According to EAM (force field), Pt5Pd4 (010) (Immm) (16.5 Å thick) has a surface energy γ of 2.23 J/m2.
At the PBEsol level, LaPdSn (001) (Pnma) (4.0 Å thick) shows a surface energy γ of 1.16 J/m2.
At the PBEsol level, fcc Co (111) (6.0 Å thick) shows a surface energy γ of 2.50 J/m2. As measured, Co (Fm-3m) has a mean surface energy of 1.95 J/m² (solid-vapour, near melting point).
According to r2SCAN+SOC, Ag4CuZn5 (101) (P4/mmm) (11.5 Å thick) (remark: doubtful: it includes the strain energy of another functional's geometry) has a surface energy γ of 1.17 J/m2.
At the HSE06 level, the (100) surface of MgPbSe2 (C2/m) (4.0 Å film) shows a surface energy γ of 0.27 J/m2.
At the SevenNet-0 (machine-learned potential) level, BaAuO2 (110) (C2/m) (8.8 Å thick) shows a surface energy γ of 0.81 J/m2.
At the PBEsol level, the (10-10) surface of Hf5In (P-62m) (18.8 Å film) shows a surface energy γ of 2.25 J/m2.
According to PBEsol, Mg8Bi (100) (I4/mmm) (19.4 Å thick) has a surface energy γ of 0.74 J/m2.
According to PBEsol, Ca2Ge3O8 (110) (C2/m) (10.3 Å thick) has a surface energy γ of 0.98 J/m2.
According to r2SCAN, the (100) surface of Pb5CdS6 (C2/m) (10.1 Å film) has a surface energy γ of 0.47 J/m2.
According to optPBE-vdW, Ba3RhC3N3 (0001) (P63/m) (8.6 Å thick) (remark: doubtful: it includes the strain energy of another functional's geometry) has a surface energy γ of 0.62 J/m2.
According to PET-MAD-S 1.6 (machine-learned potential), Ag2O3 (110) (Fdd2) (4.0 Å thick) has a surface energy γ of 1.57 J/m2.
According to r2SCAN+rVV10, Cu2FeAlO4 (10-10) (P-3m1) (9.8 Å thick) (remark: doubtful: it includes the strain energy of another functional's geometry) has a surface energy γ of 1.09 J/m2.
According to HSE06, rock-salt PbPo (110) (7.0 Å thick) (remark: doubtful: it includes the strain energy of another functional's geometry) has a surface energy γ of 0.43 J/m2.
According to r2SCAN, TlIn4I5 (100) (Immm) (4.8 Å thick) has a surface energy γ of 0.09 J/m2.
At the HSE06 level, the (100) surface of CaCo2B2N (I4/mmm) (3.4 Å film) (remark: doubtful: it includes the strain energy of another functional's geometry) shows a surface energy γ of 1.50 J/m2.
According to r2SCAN+SOC, B2 LiTl (110) (21.7 Å thick) (remark: doubtful) has a surface energy γ of 0.44 J/m2.
According to PBEsol+U+SOC, GdPdSb (10-10) (P63mc) (3.9 Å thick) (remark: doubtful: it includes the strain energy of another functional's geometry) has a surface energy γ of 1.30 J/m2.
According to HISS, NbW3Mo2 (110) (Imma) (8.1 Å thick) (remark: doubtful: it includes the strain energy of another functional's geometry) has a surface energy γ of 4.07 J/m2.
At the PBEsol level, Cu3Sn (100) (I4/mmm) (5.7 Å thick) shows a surface energy γ of 1.27 J/m2.
According to PBEsol, TiCo2Al2 (11-20) (R3m) (6.9 Å thick) (remark: doubtful: the cells may differ in a second way, such as a distortion that only some of them made, so their differences needn't come from the stated change) has a surface energy γ of 1.72 J/m2.
At the HSE06 level, MgYCu2 (110) (Fm-3m) (9.3 Å thick) (remark: doubtful: it includes the strain energy of another functional's geometry) shows a surface energy γ of 1.06 J/m2.
At the PET-OMat-S (machine-learned potential) level, TiRuCoGe (110) (F-43m) (6.3 Å thick) shows a surface energy γ of 1.67 J/m2.
According to LDA, the (001) surface of AuInTe2 (I-42m) (6.9 Å film) (remark: doubtful: it includes the strain energy of another functional's geometry) has a surface energy γ of 0.13 J/m2.